Formula, Space group, System, Theory, Remark, Result
one Co atom on suspended graphene bearing a triple-vacancy defect, -, -, r2SCAN+rVV10, not checked against measurements; leaving the opening costs more, through-sheet diffusion barrier from where the atom lands 0.01 eV
single Cu self-adatom on Cu(100) under 1.5% biaxial compression, -, -, transition-state theory on PBEsol with r2SCAN+rVV10's prefactor, "not checked against measurements; the prefactor is assumed, and may be tenfold off", "atomic exchange rate per path, adatom with surface atom, at 25 °C 2.3e-06 s⁻¹; atomic exchange rate per path, adatom with surface atom, at 100 °C 0.010 s⁻¹; atomic exchange rate per path, adatom with surface atom, at 250 °C 150 s⁻¹; atomic exchange rate per path, adatom with surface atom, at 400 °C 31000 s⁻¹"
AlI3 on the Al-terminated (110) surface of Al3Ta, -, -, detailed balance with unit sticking on optB88-vdW//rev-vdW-DF2, the same calculation in rev-vdW-DF2 missed its lab check on binding energies, base-10 logarithm of the desorption rate constant in s⁻¹ at 200 °C -9.8; base-10 logarithm of the desorption rate constant in s⁻¹ at 300 °C -5.1; base-10 logarithm of the desorption rate constant in s⁻¹ at 400 °C -1.9
Ru2Si, Pnma, "interstitial Ru, having pushed one Si off its site", RPBE + defect scattering theory, "not checked against measurements; less reliable, as a host atom has left its site; may depend on the cell's size", isotropic average of the dilute-limit defect resistivity per at.% 112 μΩ cm per at.%
β-Ga2O3, C2/m, "N on O's site, on the O site with 3 Ga neighbours at a mean 1.87 Å, net spin 0 μB at charge +1 and 1 μB at charge 0", DD-r2SCAN, "a lower electronic state was found; from an extrapolated curve; such barriers missed their lab check, and real ones can be far lower", "height of the crossing point above the initial-state minimum in the configuration coordinate diagram, electron capture at q = +1 0.07 eV; Marcus electron-capture barrier, q = +1 0.00 eV"
"native oxide of molybdenum, modeled as amorphous MoO3 with 4.1 OH per nm²", -, "reaction O-H* + HfCl4 → O-HfCl3* + HCl, 1.46 nm² surface unit cell, gas-phase pressure of 10 Pa", transition-state theory on rev-vdW-DF2//r2SCAN+rVV10, this method missed its lab check on sticking probabilities; one patch of a glass that a learned potential made, "log10 of the net turnover frequency in s⁻¹ at 150 °C, neglecting competing reactions 4.0; log10 of the net turnover frequency in s⁻¹ at 250 °C, neglecting competing reactions 3.7; log10 of the net turnover frequency in s⁻¹ at 350 °C, neglecting competing reactions 3.2; log10 of the net turnover frequency in s⁻¹ at 450 °C, neglecting competing reactions 2.8"
non-crystalline In–Ga–Zn oxide with [In]:[Ga]:[Zn] = 2:1:1, -, "O atom (bonded to 2 In and 2 Ga at 1.86 to 2.24 Å), defect-free quenched configuration #1", HSE06 on r2SCAN geometries, such values missed their lab check; a learned potential made the glass, ¹⁷O quadrupole coupling constant (C_Q) 2.98 MHz
the reaction Al(C2H5)2* → Al(C2H5)* + C2H5* on Al/Ir-terminated IrAl(110), -, -, optB88-vdW//rev-vdW-DF2, this method puts whole depositions too far uphill, ΔE of reaction with adsorbates at infinite separation -0.38 eV
"ZrO2:Y (tetragonal P42/nmc, 6.25 cat.% Y, compensating V_O at 1.56% of O sites, dopants sequentially filling adjacent cation planes ⊥ polar-phase c axis)", -, fully relaxed Zr30Y2O63 supercell, r2SCAN+rVV10, this method missed its lab check, ΔE relative to the polar Pca2_1 phase -2.7 meV per formula unit
CH3N(C)CHCN(C)CH3_ads on cobalt (0001), -, -, optB88-vdW//rev-vdW-DF2, the same calculation in rev-vdW-DF2 missed its lab check, "formation energy referenced to gas-phase CH4, NH3 and H2 7.26 eV"
Si(100)-(2×1) with one Si–NH2 and one Si–H on every dimer (same-side NH2 ordering along the row), -, "reaction N-H* + Si2Cl6 → N-Si(SiCl3)Cl2* + HCl (first ligand exchange; SiCl3 = trichlorosilyl), 1.18 nm² supercell", transition-state theory on RPBE//r2SCAN+rVV10, r2SCAN+rVV10 missed its lab check on barriers; the products lie above the transition state, log10(r/s⁻¹) per free site from the gas at 1 Torr and 100 °C -20.6; log10(r/s⁻¹) per free site from the gas at 1 Torr and 200 °C -16.7; log10(r/s⁻¹) per free site from the gas at 1 Torr and 300 °C -14.1; log10(r/s⁻¹) per free site from the gas at 1 Torr and 400 °C -12.3
V_N near the Si3N4/GaN interface on the polar faces of GaN, -, "3.4 Å deep in a-Si3N4 on Ga-face GaN (0001), interface 1, 3 Si neighbours", DFT-HSE06, one site in one model; this method missed its lab check, "defect transition level (+1/0) above EV of GaN 2.74 eV; Ec − E(+1/0), GaN 0.47 eV; thermodynamic transition level ε(+1/0) relative to the valence band maximum of amorphous Si3N4 2.31 eV; CTL (+1/0) depth below the a-Si3N4 CBM 2.14 eV; defect transition level (0/-1) above EV of GaN 3.13 eV; Ec − E(0/-1), GaN 0.08 eV"
Σ59 [1-10](553) STGB in FCC Ag, -, -, DFT-PBEsol, the same calculation in r2SCAN missed its lab check, "grain-boundary energy, γGB 0.577 J m-2"
ethylenediamine-assisted hydrolysis of the Si–C bond in the low-k organosilicate cluster model Si(OSiH3)3–CH3 in aqueous solution, -, "3 extra explicit H2O, [etchant] = 1 M, associative pathway", ωB97M-V/SMD//B3LYP-D4, this method missed its lab check, "Gibbs free energy barrier at 25 °C (largest rise from the reactants or any preceding minimum) 154.7 kJ mol⁻¹; log10 of the Eyring rate constant per bond (s⁻¹) at 25 °C and 1 M etchant -14.3; log k2 (Eyring, per bond, k2 in M⁻¹ s⁻¹, 25 °C, infinite dilution) -14.3"
HBr on amorphous SiO2 bearing 2.1 nm⁻² –OSi(CH3)3 and 2.1 nm⁻² OH, -, 0.69 intact molecules per nm², HSE06-D3//r2SCAN+rVV10, "not checked against measurements; one small patch, and a learned potential made the glass; the surface is metastable, as it has a lower form", ΔE_ads (negative means binding) -0.44 eV
"m-Hf0.5Zr0.5O2 (010) slab in vacuum (P21/c, 6 cation layers)", -, "alternating planes of hafnium and zirconium, oxygen atoms added as peroxide, 2 on each face per 27 Å² cell", r2SCAN+rVV10, not checked against measurements, "cation interlayer relaxation Δd_1,2 vs. bulk (counted from the surface inward, top and bottom averaged) -9.4 %; cation interlayer relaxation Δd_2,3 vs. bulk (counted from the surface inward, top and bottom averaged) 1.6 %; cation interlayer relaxation Δd_3,4 vs. bulk (counted from the surface inward, top and bottom averaged) -0.7 %"